DFT results

crystal; symmetry; method; remark; B/G; P-wave velocity V_P [km s⁻¹]; transverse sound velocity [km s⁻¹]; average elastic wave velocity v_m [km s⁻¹]; characteristic Debye temperature Θ [K]; κ_L,min [W/(m K)]
Pt7MgSr2P3; I-4m2; r²SCAN; metallic, and in good metals electrons carry most of the heat; 2.61; 4.32; 2.17; 2.44; 280; 0.72